DFT results

Formula  Space group  System  Functional  Remark  Activation energy for vacancy-mediated diffusion at equilibrium, referenced to the most stable site [eV]
Ti  P63/mmc, No. 194  Na solute  DFT-r2SCAN  this method missed its lab check on differences between solutes; this route is in doubt  2.63
Hf  P63/mmc, No. 194  Pd solute  DFT-r2SCAN  this method missed its lab check on differences between solutes  3.20